With DFT (PBEsol), we obtain for HfO2 (polar orthorhombic, Pca2_1) with Si on 6.25% of cation sites, dopants filling adjacent cation planes in turn, the planes perpendicular to the orthorhombic c axis of the polar phase (σ = 0, Hf30Si2O64 simulation cell, monodomain, direction 1 = longest axis, direction 3 = +P defined from the fluorite structure) (remark: not checked against measurements; uncertain, as one strain is very soft) a piezoelectric charge coefficient (d33) of -1.7 pm/V, a piezoelectric charge coefficient (d31) of -5.2 pm/V, a piezoelectric charge coefficient (d32) of -1.0 pm/V, a piezoelectric charge coefficient (d15) of -6.3 pm/V and a piezoelectric charge coefficient (d24) of 7.2 pm/V.
Calculations on inward diffusion of H at the stepped Ir(211) surface (1.4 H atoms/nm², from its most stable site up to 2.15 Å deep to that 2.15 to 4.3 Å deep, no tunneling) with BEEF-vdW + harmonic transition-state theory on rescaled rev-vdW-DF2 geometries and vibrations yield a base-10 logarithm of the rate constant in s⁻¹ at 200 °C of 6.8, a base-10 logarithm of the rate constant in s⁻¹ at 300 °C of 7.9 and a base-10 logarithm of the rate constant in s⁻¹ at 400 °C of 8.7.
Calculations on (cyclopentadienyl)tris(dimethylamido)hafnium adsorbed on a full inhibitor layer of butyl(dimethylamino)dimethylsilane (bound by SiMe2(nBu)(NMe2) + H* → SiC6H15* + C2H7N; 2.1 per nm²), less one molecule per cell, on a-SiO2 slab with 4.1 surface OH per nm² (1.45 nm² supercell, gas pressure 10 Pa) with transition-state theory on rev-vdW-DF2//r²SCAN+rVV10 (remark: not checked against measurements; one patch of a glass that a learned potential made; the slab has a lower form; with estimated vibrations) yield a log10(equilibrium coverage) of the molecularly adsorbed species at 250 °C, as a fraction of sites and with reactions neglected of -7.0.
With hybrid DFT (HSE06), we obtain for V_O near the a-HfO2/a-InGaZn4O7 interface (2.9 Å into the amorphous InGaZn4O7 from interface 2, total charge 0, reaction: the O vacancy + H2 → 2 H on its cations) (remark: one path at one site in one model; the reactants have a lower arrangement; not checked against measurements) an initial-state energy, E_IS, with the lone neutral site and H2 in the gas phase as the energy zero of 0.69 eV.
Calculations on an O atom (bonded to C and Si, and to W of the surface) of intact adsorbed SiMe3(OMe) on W(110) (clean surface) (surface coverage 0.88 nm⁻²) with r²SCAN on r²SCAN+rVV10 geometries yield a Q_Bader of O (ground state) of -1.38 e, a Bader charge on O in the core-hole state, including the charge of the hole of -0.84 e and a number of electrons gained by the adsorbate on core-hole formation from Bader analysis, which overestimates the charge transfer of 0.36.
With r²SCAN+rVV10, we obtain for an F atom (in a molecule with no bond to the surface; bonded to C; one of 3 alike) of intact adsorbed CHF3 on bare, unpassivated amorphous InGaZnO4 (surface coverage 0.86 nm⁻²) (remark: one small patch, and a learned potential made the glass) a F-C bond distance of 1.35 angstrom and a height relative to the topmost heavy atom of the surface before adsorption of 0.6 angstrom.
Calculations on the band of the symmetric Si-H stretch of SiH3 bonded to Si (2 modes per cell) at the reacting site after the step Si2H6(g) → SiH3* + SiH3* (at the two atoms of one dimer (bare Si and bare Si)) on H/Si0.25Ge0.75(001)-(2×1) (covered except at the reacting site) (cell covering 2.5 square nanometres) with rev-vdW-DF2 (remark: not checked against measurements; the product may have lower forms) yield an IR band intensity per simulation cell (electric field along the surface normal) of 37 km/mol.
With PBEsol ΔSCF on r²SCAN+rVV10 geometries, we obtain for a C atom (bonded to 3 H and C) of intact adsorbed SiMe3(OEt) on Ru(0001) (clean surface) (surface coverage 0.99 nm⁻²) (remark: its lab check passed, but had no case like this; at best metastable, as a reacted form is lower) an E_B(C 1s) (E_F = 0, calibrated to one experimental line) of 284.62 eV.
Calculations on the gas-phase dissociative electron attachment e⁻ + CoCl2(tmeda) → CoCl2⁻ + tmeda (tmeda: tetramethylethylenediamine) with ωB97M-V//ωB97X-D3(BJ) (remark: not checked against measurements) yield a 0 K thermochemical limit for the reaction of -0.26 eV.
With harmonic transition-state theory on r²SCAN+rVV10//rev-vdW-DF2, we obtain for CH3N(CH)CH3(ads) → N(CH3)2(ads) + CH(ads) on mixed-terminated (Al/Ni) NiAl(110) (remark: the same calculation in rev-vdW-DF2 missed its lab check on barriers) a lg(k_fwd/s⁻¹) at 200 °C of 4.5, a lg(k_fwd/s⁻¹) at 300 °C of 6.2, a lg(k_fwd/s⁻¹) at 400 °C of 7.3 and a log₁₀(k_−1/s⁻¹), reverse step, per site with θ = 1 for each reacting adsorbate, T = 300 °C of 4.8.
With DFT (PBEsol), we obtain for the Σ17 [1-10] symmetric tilt grain boundary on the (223) plane of rocksalt TiN (remark: not checked against measurements) a W_sep of 4.08 J/m^2.
With rev-vdW-DF2, we obtain for the reaction CoCp2(g) + AlH(CH3)2(g) → CoAl(s) + 4 CH3CCH(g) + 1/2 H2(g) (remark: this method missed its lab check, putting depositions too far uphill) a ΔE_elec of reaction of 3.94 eV, a ΔG at 200 °C with each gas at 1 bar of 1.94 eV, a ΔG at 300 °C with each gas at 1 bar of 1.54 eV and a ΔG at 400 °C with each gas at 1 bar of 1.16 eV.
Calculations on one Li atom on free-standing monolayer 1T-PtSe2 with one Pt vacancy with rev-vdW-DF2 on r²SCAN+rVV10 geometries (remark: the same calculation in r2SCAN+rVV10 missed its lab check; a much deeper state that heals the lattice may be missing; a lower state that displaces an atom of the sheet isn't counted) yield a maximum binding energy over all sites, relative to the free atom (positive = bound) of 2.65 eV and a most favourable site energy, adatom on the perfect sheet taken as zero of -0.64 eV.
Calculations on Ge_Al-V_Al in corundum (Al2O3) (charge -1, spin 1/2, about C1 symmetry, nucleus: Al with 6 O at 1.84 to 1.99 Å, 1.99 Å from the atom with the most spin) with r²SCAN on HSE06 geometries yield a ²⁷Al C_Q of 4.02 MHz and an atomic spin population (Voronoi partitioning) of -0.006 electrons.
With transition-state theory on RPBE//r²SCAN+rVV10, we obtain for the reaction SnCl2(g) + H* → SnHCl2* (insertion in a surface bond) at a surface Si atom on hydrogen-terminated Si(001)-2×1 surface (calculated in a cell of 2.36 square nanometers) (remark: not checked against measurements) a base-10 logarithm of the forward reaction rate (s⁻¹ per vacant site) for the gaseous reactant at 1 Torr and 400 °C of -11.6, a base-10 logarithm of the forward reaction rate (s⁻¹ per vacant site) for the gaseous reactant at 1 Torr and 600 °C of -8.5, a base-10 logarithm of the forward reaction rate (s⁻¹ per vacant site) for the gaseous reactant at 1 Torr and 800 °C of -6.5 and a base-10 logarithm of the forward reaction rate (s⁻¹ per vacant site) for the gaseous reactant at 1 Torr and 1000 °C of -5.2.
Calculations on the polar Pca2₁ phase of HfO2 with 6.25 cat.% Y and compensating vacancies on 1.56% of O sites, the Y filling adjacent cation planes perpendicular to b in turn (crossing pathway (O through the cation planes, via Pbcm), uniform ferroelectric switching in a Hf30Y2O63 supercell at zero stress) with r²SCAN+rVV10 (remark: this method missed its lab check; real films switch at far lower fields) yield an intrinsic coercive field from the maximum slope of the switching path, forward of 18.5 MV/cm and an intrinsic coercive field from the maximum slope of the switching path, backward of 18.4 MV/cm.
With transition-state theory on optB88-vdW//r²SCAN+rVV10, we obtain for the reaction O-[C4H12NSi]* + HfCp(NMe2)3 → O-Hf(C5H5)(NMe2)2* + [C4H12NSi]NMe2 (HfCp(NMe2)3 = (cyclopentadienyl)tris(dimethylamido)hafnium) at a full inhibitor layer of bis(dimethylamino)dimethylsilane (bound by SiMe2(NMe2)2 + H* → SiC4H12N* + C2H7N; 1.7 per nm²) on a-HfO2 slab with 6.7 surface OH per nm² (1.19 nm² supercell, gas pressure 10 Pa) (remark: not checked against measurements; a higher saddle may lie on the way; an unconfirmed saddle; one patch of a glass that a learned potential made; other bonds change too; with estimated vibrations) a log10(k/s⁻¹) from the adsorbed state at 250 °C of -11.5.
Calculations on the step from cyclo[C(CC)CHCH(O)CHCHCH]* and O* (initial state) to cyclo[C(CC)CCH(O)CHCHCH]* and OH* (final state) on the Mo(111) facet with harmonic transition-state theory on optB88-vdW//rev-vdW-DF2 (remark: the same calculation in rev-vdW-DF2 missed its lab check on barriers) yield a log10 of the forward rate coefficient in s⁻¹ per surface site at 200 °C, for unit coverages of the reactants of -2.4, a log10 of the forward rate coefficient in s⁻¹ per surface site at 300 °C, for unit coverages of the reactants of 0.3, a log10 of the forward rate coefficient in s⁻¹ per surface site at 400 °C, for unit coverages of the reactants of 2.2 and a log₁₀(k_−1/s⁻¹), reverse step, per site with θ = 1 for each reacting adsorbate, T = 300 °C of 2.7.
With HSE06 on r²SCAN geometries, we obtain for Cu migration by the vacancy mechanism in TaB2 (P6/mmm) (on Ta's site, paired with a vacancy of Ta) (remark: not checked against measurements; a hybrid on so coarse a k-mesh is unreliable in a metal; activation energies built on it missed their lab check) an in-plane migration barrier, (001) plane of 5.51 eV and a highest transition-state energy among the impurity hops, referenced to the ground-state impurity–vacancy complex of 5.51 eV.
With LAK on r²SCAN geometries, we obtain for an In atom (with a share of the trapped electrons; neighbours O at 2.04, 2.18 and 2.31 Å; nearest metal In at 2.71 Å; 3.06 Å from the defect) at interstitial H (charge -1; as a hydroxyl; nearest metals Zn at 2.2 Å, In at 2.6 Å, Zn at 2.9 Å, In at 3.1 Å and In at 3.1 Å) in amorphous ternary oxide containing indium and zinc in a mole ratio of 2 to 1 (remark: such values missed their lab check, which had only other elements; a learned potential made the glass; the structure isn't a minimum in HSE06; it may ionize in a larger cell; metals trap two of the electrons, and in HSE06 such forms are almost never as stable as charge +1; includes a lasting rearrangement of the glass) an indium-115 quadrupolar coupling C_Q of -442 MHz and an electric-field-gradient (EFG) asymmetry η of 0.63.
With DFT (r2SCAN), we obtain for an O atom (bonded to 2 In and 1 Ga; 3.23 Å from the defect) at an O vacancy (charge 0; the missing O was bonded to 2 In and 1 Ga; nearest metals Ga at 1.8 Å, In at 2.1 Å, In at 2.6 Å, In at 3.1 Å and In at 3.2 Å) in amorphous In-Ga-Zn-O (In:Ga:Zn = 10:1:1) (remark: such values missed their lab check; a learned potential made the glass; it may ionize in a larger cell) an electric quadrupole coupling constant C_Q of the O-17 nucleus of 4.40 MHz and an electric-field-gradient (EFG) asymmetry η of 0.26.
Calculations on N_C-V_C in C (Fd-3m, #227) (most stable configuration of each charge state) with HSEsol yield a ΔV_rel (q = -1, E_F = E_V) of -0.2 Å^3, a V_rel (q = -1, E_F = CBM) of -1.0 Å^3, a sensitivity of the defect formation energy to biaxial tensile strain in the (001) plane, charge state -1, electron chemical potential at the VBM of 8 meV/%, a strain sensitivity of the defect formation energy under [110] uniaxial tensile stress, signed minimum over orientations (q = -1, Fermi level at VBM) of -39 meV/% and a max ∂E_form/∂ε for [110] uniaxial stress, tension positive, maximum taken over orientations, charge state q = -1, ε_F = VBM of 47 meV/%.
Calculations on gaseous CoH2Cl (name: chlorodihydridocobalt) with ωB97M-V//ωB97X-D3(BJ) (remark: not checked against measurements; spin-contaminated) yield an anion vertical detachment energy of 3.59 eV.
With DFT (r2SCAN), we obtain for wurtzite-structure Al0.67Sc0.33N with 12.5% of its cation sites occupied by Lu (zero stress, one Al26Sc16Lu6N48 SQS supercell, coherent switching path through the planar layered-hexagonal structure) (remark: not checked against measurements) a transition-state energy for polarization switching, relative to the initial polar state of 80.3 meV per formula unit, an energy difference between the reversed and initial states at fixed dopant positions of 5.0 meV per formula unit and a spontaneous polarisation along c, taken as half the switched charge of 96.3 μC cm⁻².
Calculations on SiCl2N(C(CH3)(NCH3))(CH3) adsorbed on Ni/Si-terminated NiSi(010) (axes b < a < c) with rev-vdW-DF2 yield a nearest-neighbour N_ads–Si_surf distance of 1.75 angstrom, a nearest-neighbour C_ads–Si_surf distance of 1.98 angstrom, a nearest-neighbour N_ads–Ni_surf distance of 2.17 angstrom, a nearest-neighbour Si_ads–Ni_surf distance of 2.22 angstrom, a max. C-N bond length (adsorbate) of 1.54 angstrom and a r(C–C) within the adsorbate of 1.53 angstrom.
Calculations on gaseous SO3 (name: sulfur trioxide) with PBE0-D3(BJ)//ωB97X-D3(BJ) yield a vertical ionisation energy (VIE) of 12.77 eV.
With DFT (r2SCAN), we obtain for monoclinic (P21/c) ZrO2 with Ba on 3.12% of the cation sites and compensating vacancies on 1.56% of the O sites (clamped to the polar phase's (001) plane at -1% biaxial strain, in its own lowest orientation, one quasi-random Zr31BaO63 cell) (remark: not checked against measurements) a shortest cell edge in the pseudocubic setting of 5.024 angstrom, an intermediate pseudo-cubic cell parameter of 5.255 angstrom and a longest pseudocubic lattice constant of 5.358 angstrom.
Calculations on a S_O center in monoclinic ZrO2 (P2_1/c, #14) (3-fold Zr-coordinated O site, mean distance 2.09 Å, total magnetic moment 0 μB for q = +6 and 1 μB for q = +5, metastable configuration for q = +5) with DD-r²SCAN (remark: it has rearranged away from the named sites; one charge is never the lowest (negative U); an unsure charge correction; the host also self-traps holes; such values missed their lab check) yield a classical (Franck-Condon) emission energy for radiative hole capture at charge +5 of 3.43 eV.
With RPBE//rev-vdW-DF2, we obtain for SiCl2I adsorbed on Si-terminated C49-TiSi2(021) (axes a < c < b) (remark: the same calculation in rev-vdW-DF2 missed its lab check; the surface itself rearranges; a bond is so stretched that an adsorbate may be little more than its pieces; some starts fell apart, so it may be short-lived) a reaction energy of formation from gaseous HCl, SiH4, HI and H2 of -1.73 eV.
Calculations on the gas-phase dissociative ionization e⁻ + MoCl3(OEt) → MoCl2(OEt)⁺ + Cl + 2 e⁻ with r²SCAN-D4//ωB97X-D3(BJ) (remark: not checked against measurements) yield a 0 K thermochemical limit for the reaction of 11.29 eV.
Calculations on Si-terminated Mo3Si(110) with one Mo atom 2.4 Å below the surface replaced by Pt with RPBE on rescaled rev-vdW-DF2 geometries (remark: the same calculation in rev-vdW-DF2 missed its lab check on pure metals) yield a substitutional energy of Pt at the Mo site (μ_Pt and μ_Mo from the pure solids) of 0.66 eV and a solute segregation energy (zero at the corresponding site 4.1 Å deep, negative where this site is more stable) of -0.41 eV.
With B2GP-PLYP-D3(BJ)//ωB97X-D3(BJ), we obtain for the gas-phase ion-pair formation e⁻ + ScCl2(OiPr) → ScCl2⁻ + OiPr⁺ (rearranged) + e⁻ (remark: not checked against measurements) a 0 K thermochemical limit for the reaction of 9.38 eV.